Simulation summary

According to RPBE, a neutral S-on-Sn antisite (site 4 of 4) in Pb2Sn4S3Se3 (space group Pm) (24-atom cell) has a theoretical largest E_g near the Fermi energy of 0.202 eV and a theoretical HOMO-LUMO gap of 0.000 eV.